Calculated properties

r²SCAN+rVV10 gives Ca2 N2 Pt1 in I4/mmm, no. 139 a maximum local magnetic moment of 0.51 Bohr magnetons, a magnetization of 0.00 T and an energetic preference for ferromagnetism over the lowest-lying alternative ordering of -122 meV per magnetic atom. r²SCAN+U gives CaMn4Si5O15 in P-1 a maximum local magnetic moment of 4.25 Bohr magnetons, a magnetization of 0.00 T and an energetic preference for ferromagnetism over the lowest-lying alternative ordering of -4 meV per magnetic atom. r2SCAN meta-GGA predicts that B2 Ir5 Sc2 V1 in P4/mbm, no. 127 has a maximum local magnetic moment of 1.17 Bohr magnetons, a magnetization of 0.00 T, a magnitude of the spin polarisation P at the Fermi energy of 0.00 % and an energetic preference for ferromagnetism over the lowest-lying alternative ordering of -9 meV per magnetic atom. r2SCAN meta-GGA gives Ba1 Ga1 N1 in C2/m, no. 12 a maximum local magnetic moment of 0.17 Bohr magnetons, a magnetization of 0.00 T, a magnitude of the spin polarisation P at the Fermi energy of 0.00 % and an energetic preference for ferromagnetism over the lowest-lying alternative ordering of -23 meV per magnetic atom. r²SCAN+rVV10 gives Cd8 Ir1 Te12 Zn3 in P1, no. 1 a maximum local magnetic moment of 0.51 Bohr magnetons and a magnetization of 0.02 T. r2SCAN meta-GGA gives Cr1 O32 Zr15 in P1, no. 1 (remark: the magnetic order is undecided) a maximum local magnetic moment of 1.80 Bohr magnetons, a magnetization of 0.04 T and an energetic preference for ferromagnetism over the lowest-lying alternative ordering of 0.0 meV per magnetic atom. r2SCAN meta-GGA predicts that Ba24 O36 Re1 Zr5 in P-3, no. 147 (remark: the magnetic order is undecided) has a maximum local magnetic moment of 1.41 Bohr magnetons, a magnetization of 0.03 T and an energetic preference for ferromagnetism over the lowest-lying alternative ordering of 0.0 meV per magnetic atom. r2SCAN meta-GGA gives Ir1 La2 O6 in P212121, no. 19 a maximum local magnetic moment of 1.10 Bohr magnetons, a magnetization of 0.00 T and an energetic preference for ferromagnetism over the lowest-lying alternative ordering of -23 meV per magnetic atom.